Calculated properties

According to r2SCAN, SrCuN (space group Pnma) has a gap slope with pressure of -15.1 meV/GPa, a calculated gap slope with log volume of 1.12 eV, a calculated least direct gap slope with log volume of 1.12 eV and a hydrostatic bulk modulus of 73.8 GPa.
According to r²SCAN+rVV10, C14H16F2O2 (space group P-1) has a nearest neighbours (H–O) of 0.98 Å, a nearest neighbours (C–H) of 1.08 Å, a nearest neighbours (C–C) of 1.33 Å, a nearest neighbours (C–F) of 1.37 Å and a nearest neighbours (C–O) of 1.41 Å.
At the r2SCAN level, Zr3Ti2Ir3 (space group P6_3/mcm) shows a largest spin moment within a sphere of 0.24 μB.
At the HSE06 level, Ba2CeCdS5 (space group Cmc2_1) shows a calculated least direct gap of 2.19 eV, a calculated band gap with spin-orbit coupling of 1.81 eV and a calculated least direct gap with spin-orbit coupling of 2.03 eV.